Simulation summary

We ran optPBE-vdW on tetragonal NaZn2AlTe4 (sodium zinc aluminum telluride) in No. 121 and found that its conduction-band effective mass is 0.12 m_e.